CoO$_4$Ta (space group I4$_1$md); PBE+U; volume: 11.2 Å^3/atom
Ti2NbN3 (space group Pmmm); DFT (r2SCAN); volume: 10.0 Å^3/atom